DFT results

* CoNiSi2 [P21], (0 0 1) facet, 4.4 Å thick layer: r²SCAN (remark: doubtful: it includes the strain energy of another functional's geometry) surface formation energy 1.43 J/m^2
* ordered NiAs0.5Sb0.5 [P-6m2], (11-20) facet, 7.5 Å thick layer: r²SCAN surface formation energy 0.99 J/m^2
* MgAg2 [Cmcm], (0 0 1) facet, 9.5 Å thick layer: r²SCAN (remark: doubtful: it includes the strain energy of another functional's geometry) surface formation energy 0.87 J/m^2
* LuBa2Cu3O6 [P4/mmm], (1 0 1) facet, 7.2 Å thick layer: PBEsol surface formation energy 0.90 J/m^2
* ZrTa [Cmmm], (010) surface, 9.5 Å film: PBE (remark: doubtful: it includes the strain energy of another functional's geometry) surface formation energy 1.58 J/m^2
* In2GaSb3 [Imm2], (010) surface, 20.7 Å film: PBE surface formation energy 0.38 J/m^2
* HfZrCN [P4/mmm], (110) surface, 9.2 Å film: PBE surface formation energy 1.43 J/m^2
* europium(II) telluride [Fm-3m], (0 0 1) facet, 9.6 Å thick layer: PBEsol surface formation energy 0.42 J/m^2
* RuNiGeSi [P21], (1 0 0) facet, 4.7 Å thick layer: PBEsol (remark: doubtful: it includes the strain energy of another functional's geometry) surface formation energy 1.74 J/m^2
* ordered Zr0.5Ti0.5N [R-3m], (11-20) facet, 6.2 Å thick layer: PET-OMAD-S (machine-learned potential) surface formation energy 2.87 J/m^2
* beta-tungsten diphosphide, (0 1 0) facet, 5.6 Å thick layer: PET-OMat-S (machine-learned potential) surface formation energy 1.17 J/m^2
* NbFeCoSi [F-43m], (1 1 0) facet, 6.2 Å thick layer: MACE-MPA-0 (machine-learned potential) surface formation energy 1.76 J/m^2
* rock-salt ScN [Fm-3m], (001) surface, 11.3 Å film: r²SCAN surface formation energy 1.37 J/m^2
* ordered Sn0.5Si0.5O2 [P21212], (0 1 0) facet, 9.8 Å thick layer: WC (remark: doubtful: it includes the strain energy of another functional's geometry) surface formation energy 1.32 J/m^2
* Hf3N2 [R3m], (11-20) facet, 8.0 Å thick layer: PBE surface formation energy 2.21 J/m^2
* ordered W0.5Mo0.5Si2 [C2/m], (1 0 0) facet, 15.6 Å thick layer: PET-OMat-S (machine-learned potential) surface formation energy 2.19 J/m^2
* ordered CuIn0.5Al0.5O2 [C2/m], (0 1 0) facet, 6.2 Å thick layer: PBE surface formation energy 0.75 J/m^2
* Cs2PtC2 [P-3m1], (11-20) surface, 5.8 Å film: PBEsol surface formation energy 0.23 J/m^2
* TiTaNbC3 [I4mm], (1 1 0) facet, 6.7 Å thick layer: MACE-MPA-0 (machine-learned potential) surface formation energy 1.96 J/m^2
* BaSnS2 [P21/c], (0 1 0) facet, 17.8 Å thick layer: AM05 (remark: doubtful: it includes the strain energy of another functional's geometry) surface formation energy 0.20 J/m^2
* MnCoPdNi [Pmm2], (110) surface, 8.5 Å film: PBEsol surface formation energy 1.98 J/m^2
* dititanium nitride [I41/amd], (0 0 1) facet, 10.9 Å thick layer: PET-OMat-S (machine-learned potential) surface formation energy 1.85 J/m^2
* quartz (silicon dioxide) [P3221], (0001) facet, 9.2 Å thick layer: LAK (remark: doubtful: it includes the strain energy of another functional's geometry) surface formation energy 2.51 J/m^2; vs measured: SiO2 (quartz, P3121): mean surface energy 0.78 J/m² (powder)
* CSi3 [P3m1], (11-20) surface, 5.0 Å film: PBE (remark: doubtful: it includes the strain energy of another functional's geometry) surface formation energy 0.94 J/m^2
* PtPd3Ni2Si3 [Amm2], (0 1 0) facet, 15.8 Å thick layer: PBEsol surface formation energy 2.14 J/m^2
* ordered Ge0.5SiSn0.5C [P3m1], (11-20) facet, 3.5 Å thick layer: PBEsol (remark: doubtful: it includes the strain energy of another functional's geometry) surface formation energy 0.79 J/m^2
* Pt [Fm-3m], (110) surface, 9.7 Å film: PBE (remark: doubtful: it includes the strain energy of another functional's geometry) surface formation energy 1.85 J/m^2; vs measured: Pt (Fm-3m): mean surface energy 2.28 J/m² (solid at melting point)
* CsKF2 [P4/mmm], (110) surface, 8.6 Å film: PBEsol surface formation energy 0.10 J/m^2
* HfZr2CN2 [Imm2], (0 1 0) facet, 4.6 Å thick layer: PBE surface formation energy 1.59 J/m^2
* Ni [Fm-3m], (110) surface, 11.0 Å film: PBEsol surface formation energy 2.74 J/m^2; vs measured: Ni (Fm-3m): mean surface energy 2.28 J/m² (crystal-vapor)
* ScInN2 [R-3m], (11-20) surface, 6.5 Å film: r²SCAN (remark: doubtful: it includes the strain energy of another functional's geometry) surface formation energy 2.18 J/m^2
* wurtzite ZnS [P63mc], (10-10) surface, 6.6 Å film: LDA surface formation energy 0.59 J/m^2